Calculated properties

Q: What does DFT (LDA) give for neutral B in an interstitial position (B_{i}) in NaGa4 (#139) (25-site supercell)?
A: The density of states within about 0.4 eV of the Fermi energy is 0.278 states/eV per atom.

Task: estimate the rev-vdW-DF2 result for a Cl dopant on a Se site (Cl_{Se}) (site 4 of 5) in Pt3TeSe5 (#156) (5% Cl-doped).
Answer: density of states within about 0.4 eV of the Fermi energy 0.357 states/eV per atom

Q: What does DFT-PBE give for ordered Mg0.5Zn0.5 (#194)?
A: The density of states within about 0.4 eV of the Fermi energy is 0.334 states/eV per atom.

Task: estimate the DFT (r2SCAN) result for a Cl dopant on a C site (Cl_{C}) in ordered Ta1.5Nb1.5CB2 (#164) (substituted fraction x = 1/6).
Answer: density of states within about 0.4 eV of the Fermi energy 0.264 states/eV per atom

Task: estimate the DFT (r2SCAN) result for Zr4H7O (P-43m) (remark: doubtful).
Answer: density of states within about 0.4 eV of the Fermi energy 0.285 states/eV per atom

Q: What does rev-vdW-DF2 give for a neutral Ta interstitial in PdTaNbS6 (Cm) (27-atom cell)?
A: The density of states within about 0.4 eV of the Fermi energy is 0.301 states/eV per atom.

Q: What does WC give for a Zn dopant on a Si site (Zn_{Si}) in Cr3Si (#223) (12.5% Zn-doped)?
A: The density of states within about 0.4 eV of the Fermi energy is 0.672 states/eV per atom.

Task: estimate the DFT (LDA) result for a neutral O vacancy (next to 2 Zr) in Ba2TaZrO6 (P4/mmm) (30-atom cell).
Answer: density of states within about 0.4 eV of the Fermi energy 0.258 states/eV per atom

Q: What does DFT-PBE give for LaFeSi (#129)?
A: The density of states within about 0.4 eV of the Fermi energy is 0.857 states/eV per atom.

Q: What does LAK give for NbTiS4 (P-6m2)?
A: The density of states within about 0.4 eV of the Fermi energy is 0.439 states/eV per atom.

Task: estimate the r2SCAN+D3(BJ) result for CsBi2 (#227) (remark: doubtful).
Answer: density of states within about 0.4 eV of the Fermi energy 0.583 states/eV per atom

Task: estimate the DFT (LDA) result for Sn5Si9 (#8).
Answer: density of states within about 0.4 eV of the Fermi energy 0.067 states/eV per atom

Task: estimate the DFT (r2SCAN) result for a neutral Pt vacancy (V_{Pt}) in pyrite-type PtSb2 (24-site supercell).
Answer: density of states within about 0.4 eV of the Fermi energy 0.339 states/eV per atom

Q: What does revPBE give for a neutral Pd vacancy (V_{Pd}) in MoSi2-type HfPd2 ((001)-oriented, in-plane biaxial strain of +2.4%, supercell size 27 atoms)?
A: The density of states within about 0.4 eV of the Fermi energy is 0.545 states/eV per atom.

Task: estimate the DFT-PBEsol result for a neutral C self-interstitial (C_{i}) in Si2CGe (#156) (32-site supercell).
Answer: density of states within about 0.4 eV of the Fermi energy 0.210 states/eV per atom

Q: What does DFT-PBE give for a neutral Mo vacancy (V_{Mo}) in ordered W0.5Mo0.5B2 (#164) (48-site supercell)?
A: The density of states within about 0.4 eV of the Fermi energy is 0.274 states/eV per atom.